| Compound | Symmetry | Case | Theory | Result |
|---|---|---|---|---|
| intermetallic SrPb2Bi | P4/mmm | -1.6% (110) biaxial strain | LDA | electronic density of states near the Fermi level (within about 0.2 eV) 0.567 states/eV per atom; mean magnitude of the group velocity on the Fermi surface 6.151 10⁵ m/s; energy relative to the unstrained structure 4.241 meV atom⁻¹; average of the two in-plane principal stresses (tension taken as positive) -1.409 GPa |
| intermetallic CaLaIr | I4mm | in the unit cell of CaLaNi | PBEsol | theoretical electronic band gap 0.00 eV |